We ran PBEsol on zinc tantalate (ZnTa₂O₆) (C2) and found that its calculated lowest direct band-gap energy E_dir is 3.987 eV. In the lab, ZnTa2O6 (Pbcn) shows a band gap of 4.36 eV. We ran HSE06 on Ge2 Se1 Te3 Zn2 (P3m1) and found that its calculated lowest direct band-gap energy E_dir is 0.544 eV. When Hg2 Mg1 N4 W1 (I-42m) is calculated with mBJ, the calculated lowest direct band-gap energy E_dir is 1.597 eV. When H3 Se2 (P1) is calculated with r2SCAN, the calculated lowest direct band-gap energy E_dir is 3.342 eV.